Crystal  Case  Method  Remark  Result
NiSi(111) (Pnma) on top of Mg3P2O8(011) (P21/c)  -  r2SCAN+rVV10 with HSE06 band edges  this method failed a lab check: a barrier's change between two metals on one substrate  electron barrier 2.83 eV; hole barrier 4.41 eV
delta′-dititanium nitride  (001) slab  r²SCAN  -  surface energy 2.1 J/m²